DFT results

A Zn atom (neighbours O at 2.03, 2.06, 2.09, 2.10 and 2.18 Å; nearest metal Zn at 2.82 Å) in non-crystalline InGaZnO₄ formed by cooling at 3 kelvin per picosecond (defect-free, quenched sample 8) was studied in r²SCAN (remark: not checked against measurements; a learned potential made the glass), where its Zn 1s binding energy shift without final-state effects, relative to the Zn average in the defect-free film equals -0.22 eV.